{"compound": "triclinic copper(II) hexafluorosilicate", "space_group": "P-1", "system": "temperature: 300", "method": "Boltzmann equation in the hybrid HSE06", "mode-averaged phonon linewidth normalized by frequency at 300 K with the HSE06 hybrid functional [%]": 2.9, "coherence (tunnelling) conductivity normalised to total κL at 300 K (HSE06 + BTE) [%]": 7.84}
{"compound": "tetragonal Cu2SiO4", "space_group": "I4_1/amd", "system": "temperature: 300", "method": "Boltzmann equation in the hybrid HSE06", "mode-averaged phonon linewidth normalized by frequency at 300 K with the HSE06 hybrid functional [%]": 1.0, "coherence (tunnelling) conductivity normalised to total κL at 300 K (HSE06 + BTE) [%]": 3.12}